Calculated properties

Formula & Symmetry & Case & Theory & Remark & Result \\
\hline
cooperite (platinum(II) sulfide) & - & -0.5% [100] uniaxial strain & PBEsol & - & lowest optical phonon at the zone centre (negative if imaginary) 107.5 cm⁻¹ \\
trigonal Ir$_2$NiSi$_6$ & P-3m1 & - & PBEsol & - & lowest optical phonon at the zone centre (negative if imaginary) 59.04 cm⁻¹; resistivity from phonons at 300 K (in the basal plane) 17.05 μΩ cm; resistivity from phonons at 300 K (along c) 25.87 μΩ cm; electron-phonon coupling constant λ 0.444; electrons' mean free path at 300 K 8.272 nm \\
rhombohedral Co$_3$Mn & R-3m & in the unit cell of RuCo$_3$ & PBEsol & doubtful & lowest optical phonon at the zone centre (negative if imaginary) 109.5 cm⁻¹ \\
orthorhombic B$_4$Nb$_2$Ti & Immm & - & PET-OMAD-S (machine-learned potential) & - & lowest optical phonon at the zone centre (negative if imaginary) 180.0 cm⁻¹ \\